Simulation summary

When trigonal Sm2O2S (P-3m1, trigonal) is calculated with PBEsol, with HSE06's band energies, the μ(m*_DOS/m_0)^(3/2) for electrons is 48 cm²/Vs, the product of the hole mobility and the 3/2 power of the relative DOS effective mass is 58 cm²/Vs, the ab-plane hole mobility μ_h for tetragonal, trigonal or hexagonal symmetry is 18 cm²/Vs, the mobility of electrons along the unique axis c of a uniaxial crystal is 40 cm²/Vs and the ambipolar electron-hole mobility is 21.7 cm²/Vs.